{"compound": "Ge", "system": "vacancy–hydrogen defect pair (V_Ge–Hᵢ), most stable configuration of each charge state", "method": "HSE06", "relaxation volume in charge state 0 [Å³]": -9.4, "minimum dE_f/dε over defect orientations for biaxial tensile strain in the (001) plane, charge state 0 [meV/%]": 20, "(dE_f/dε_∥)_max over orientations, (001) biaxial strain, tension positive, q = 0 [meV/%]": 127, "strain sensitivity of the defect formation energy under [110] uniaxial tensile stress, signed minimum over orientations (q = 0) [meV/%]": -12, "dE_f/dε for uniaxial stress ∥ [110] (ε > 0 in tension, q = 0, max. over orientations) [meV/%]": 136}
{"compound": "monoclinic HfO₂", "system": "barium–titanium defect pair (Ba_Hf–Ti_Hf), most stable configuration of each charge state", "method": "HSE06", "remark": "not checked against measurements", "ΔV_rel (q = -2, EF = EV) [Å³]": 17.2, "relaxation volume in charge state -2 with the Fermi level at the conduction band minimum [Å³]": 17.1, "dΔE_f/dε for (001) in-plane biaxial strain (positive in tension), q = -2, εF = 0 at the VBM [meV/%]": -282, "strain derivative of the defect formation energy under uniaxial tension along [100], charge state -2, Fermi level at the VBM [meV/%]": -171}
{"compound": "cubic Sc₂O₃", "space_group": "Ia3̄, cubic", "system": "zirconium–vacancy defect pair (Zr_Sc–V_Sc), at the energy minimum of the migration path", "method": "PBEsol", "remark": "a rival form or path lies close; not checked against measurements", "ΔV_rel (q = -2, EF = EV) [Å³]": 8.6, "relaxation volume in charge state -2 with the Fermi level at the conduction band minimum [Å³]": 6.7}
{"compound": "α-Al2O3", "space_group": "R-3c", "system": "C on Al's site next to Y on Al's site, in its lowest form at each charge", "method": "r2SCAN", "remark": "not checked against measurements", "relaxation volume in charge state 0 [Å³]": 13.7}
{"compound": "alpha-quartz GeO₂", "system": "antimony interstitial (Sbᵢ), at the energy minimum of the migration path", "method": "PBEsol", "remark": "a rival form or path lies close; not checked against measurements", "ΔV_rel (q = +3, EF = EV) [Å³]": 19.5, "relaxation volume in charge state +3 with the Fermi level at the conduction band minimum [Å³]": 34.4}
{"compound": "4H-SiC", "system": "chlorine–scandium defect pair (Cl_C–Sc_Si), most stable configuration of each charge state", "method": "DD-r²SCAN", "remark": "not checked against measurements", "ΔV_rel (q = +2, EF = EV) [Å³]": 18.4, "relaxation volume in charge state +2 with the Fermi level at the conduction band minimum [Å³]": 19.4, "dΔE_f/dε for (001) in-plane biaxial strain (positive in tension), q = +2, εF = 0 at the VBM [meV/%]": -729, "strain derivative of the defect formation energy under uniaxial tension along [100], charge state +2, Fermi level at the VBM [meV/%]": -291}
{"compound": "C", "space_group": "Fd3̄m, cubic", "system": "chromium at a substitutional site (Cr_C), most stable configuration of each charge state", "method": "HSE06", "relaxation volume in charge state 0 [Å³]": 9.8, "slope of the defect formation energy versus biaxial strain in the (001) plane (tensile positive) for charge state 0 [meV/%]": -507, "strain derivative of the defect formation energy under uniaxial tension along [110], charge state 0 [meV/%]": -251}
{"compound": "Si", "system": "zinc–zinc defect pair (Zn_Si–Zn_Si), most stable configuration of each charge state", "method": "DD-r²SCAN", "ΔV_rel (q = -1, EF = EV) [Å³]": 5.4, "relaxation volume in charge state -1 with the Fermi level at the conduction band minimum [Å³]": 8.2, "minimum dE_f/dε over defect orientations for biaxial tensile strain in the (001) plane, q = -1, EF at the VBM [meV/%]": -68, "upper bound over defect orientations of the formation energy change per unit tensile biaxial strain in the (001) plane, charge -1, Fermi level at VBM [meV/%]": -30, "rate of change of the formation energy with uniaxial-stress tensile strain along [110], q = -1, Fermi energy at the valence band edge, lowest value over orientations [meV/%]": -101, "strain coefficient of the formation energy (tension positive) for uniaxial loading along [110] with free lateral relaxation, most positive over orientations, charge -1, Fermi level at EV [meV/%]": 38}